Computed values

We ran HSEsol on an ultrathin sheet of monoclinic TaSnSSe3 (Pm) (4 layers thick) and found that its DOS near EF (about ±0.2 eV) is 0.319 states/eV per atom.
When tetragonal Ru2Pd2SbAs (P-4m2) is calculated with PBEsol, the bulk modulus K is 182 GPa.
We ran vdW-DF2 on β-ZrSi (Cmcm) and found that its DOS near EF (about ±0.4 eV) is 0.351 states/eV per atom.
We ran PET-OMAD-S (machine-learned potential) on rhombohedral Sr3CaN2H2 (R-3m) and found that its transverse sound velocity vt of the polycrystalline aggregate is 2.947 km/s and its θD from the mean sound velocity is 368.4 K.
We ran SevenNet-0 (machine-learned potential) on neutral Va_{S} (next to 1 Hg and 3 Zn) in rhombohedral HgZnS2 (R3m) (supercell size: 28 atoms, reference: pure elements) and found that its formation energy E_f is 1.96 eV.
When trigonal La3Rh9B2Ge (P-3m1) is calculated with r2SCAN+rVV10+SOC, the DOS near EF (about ±0.4 eV) is 0.554 states/eV per atom.
When neutral Va_{Pb} (site 2 of 4) in monoclinic Pb4Sn4S7Se (Pm) (simulation box of 32 atoms) is calculated with HSE06, the theoretical E_LUMO − E_HOMO is 0.000 eV.
When La2BiO2 (I4/mmm) is calculated with MS0, the DOS near EF (about ±0.4 eV) is 0.153 states/eV per atom.